HfTi5N4 (C2/m); r²SCAN+rVV10; bulk modulus B_0: 221 GPa
tetragonal CdCaO₂ (P4/mmm, tetragonal); r²SCAN+rVV10; bulk modulus B_0: 135 GPa
Pt8Ge (I4/mmm); r2SCAN meta-GGA; bulk modulus B_0: 255 GPa
orthorhombic Sn₄PdCd₃Cu₈Te₈Se₈ (Imm2, orthorhombic); r²SCAN+rVV10; bulk modulus B_0: 59 GPa
hexagonal SrNiO₃ (strontium nickelate) (P6₃22, hexagonal); r²SCAN+U; bulk modulus B_0: 110 GPa
monoclinic TaYN₃ (P2₁/c, monoclinic); r2SCAN meta-GGA; bulk modulus B_0: 198 GPa
KAu (Pm-3m); r2SCAN meta-GGA; bulk modulus B_0: 19 GPa
Ta2VB4 (Immm); r2SCAN meta-GGA; bulk modulus B_0: 295 GPa
orthorhombic AgSc₃S (Pnma, orthorhombic); r2SCAN meta-GGA; bulk modulus B_0: 81 GPa
triclinic Cu₁₃Pt₂ (P1̄, triclinic); r2SCAN meta-GGA; bulk modulus B_0: 175 GPa
tetragonal CoSrB (P4/nmm, tetragonal); r2SCAN meta-GGA; bulk modulus B_0: 57 GPa
PdGe32Si31 (P-43m); r2SCAN meta-GGA; bulk modulus B_0: 84 GPa
orthorhombic AlGaO₃ (Pna2₁, orthorhombic); r2SCAN meta-GGA; bulk modulus B_0: 210 GPa
monoclinic GaPd₂Te (P2₁/c, monoclinic); r2SCAN meta-GGA; bulk modulus B_0: 95 GPa
monoclinic ZnPbAg₂Te₃S (Cm, monoclinic); r²SCAN+rVV10; bulk modulus B_0: 48 GPa
cubic Rh₇Cr (Fm3̄m, cubic); r2SCAN meta-GGA; bulk modulus B_0: 258 GPa
orthorhombic MgCuO₂ (Cmme, orthorhombic); r²SCAN+rVV10; bulk modulus B_0: 166 GPa
monoclinic YCCl (C2/m, monoclinic); r²SCAN+rVV10; bulk modulus B_0: 36 GPa
Ba3RuO6 (P21/c); r²SCAN+rVV10; bulk modulus B_0: 100 GPa
tetragonal PdSrF₄ (I4/mcm, tetragonal); GGA-PBEsol; bulk modulus B_0: 71 GPa
orthorhombic GaMg₁₆Sr₇O₂₄ (Fmm2, orthorhombic); r2SCAN meta-GGA; bulk modulus B_0: 115 GPa
D019 SnFe₃ (P6₃/mmc, hexagonal); r2SCAN meta-GGA; bulk modulus B_0: 117 GPa
orthorhombic GaPt₂Sr₃ (Cmcm, orthorhombic); r2SCAN meta-GGA; bulk modulus B_0: 43 GPa
monoclinic CuLa₂Si₂ (C2/m, monoclinic); r2SCAN meta-GGA; bulk modulus B_0: 58 GPa
Ca6Ag2Al (Immm); r2SCAN meta-GGA; bulk modulus B_0: 27 GPa
monoclinic Nb₃Se₄S₂ (C2/m, monoclinic); r²SCAN+rVV10; bulk modulus B_0: 42 GPa
monoclinic TaMgLaSrO₆ (Pc, monoclinic); r2SCAN meta-GGA; bulk modulus B_0: 149 GPa
orthorhombic MoYO₃ (Pnma, orthorhombic); r2SCAN meta-GGA; bulk modulus B_0: 191 GPa
orthorhombic Al₆Co₅Mn (Cmmm, orthorhombic); r2SCAN meta-GGA; bulk modulus B_0: 163 GPa
rhombohedral AlZn₃Sc₄ (R3̄m, rhombohedral); r2SCAN meta-GGA; bulk modulus B_0: 82 GPa
triclinic AgSi₂₉N₄₀ (P1, triclinic); r2SCAN meta-GGA; bulk modulus B_0: 234 GPa
tetragonal NbTaSe (P4/nmm, tetragonal); r²SCAN+rVV10; bulk modulus B_0: 85 GPa